the reaction IrF6* → IrF5* + F* on Ir(211) precovered with 6.4 CH3 per nm² (1.09 nm² cell) was studied in RPBE//rev-vdW-DF2, where its activation barrier relative to the adsorbed reactant equals 0.62 eV and its transition-state energy referenced to the vapor-phase reactant equals -0.03 eV.
the hfac (hexafluoroacetylacetonate) H-loss step Rh(hfac)(CO)2* → Rh(CF3C(O)CC(CF3)O)(CO)2* + H* on Rh(111) precovered with 4.5 C2H5 per nm² (1.57 nm² cell, hfac: hexafluoroacetylacetonate) was studied in optB88-vdW//rev-vdW-DF2 (remark: the same calculation in rev-vdW-DF2 missed its lab check on clean surfaces' barriers; the barrier may be too high, as the path starts above the reactants' lowest state), where its activation barrier relative to the adsorbed reactant equals 1.71 eV, its transition-state energy referenced to the vapor-phase reactant equals -0.69 eV and its coverage-induced shift of the transition-state energy from its clean-surface value, both relative to the gas phase equals 1.23 eV.